{"formula": "Co3IrNb2", "sg": "P6_3/mmc, no. 194", "case": "(10-10) surface, 4.1 Å thick", "xc": "HSE12s", "remark": "doubtful: the cells may be in different spin or electronic states, so their differences needn't come from the stated change", "WF [eV]": 3.7}
{"formula": "Zr2Ag3", "sg": "P4/nmm", "case": "(100) surface, 7.0 Å film", "xc": "r2SCAN+D3(BJ)-ATM", "WF [eV]": 3.6}
{"formula": "CoFe5Mn2", "sg": "I4mm, no. 107", "case": "(100) surface, 3.9 Å thick", "xc": "PBEsol", "remark": "doubtful", "WF [eV]": 4.9}
{"formula": "LaRu2Sb2", "case": "(101) film, about 8 Å thick (on the ordered crystal's own axes)", "xc": "HSE06", "WF [eV]": 4.5}